Simulation summary

With HSE06, we obtain for cubic In5Gd3O12 (Ia-3d) a calculated band-gap energy of 3.40 eV. With HSE06, we obtain for cubic PtZrGe (F-43m) a calculated band-gap energy of 1.58 eV.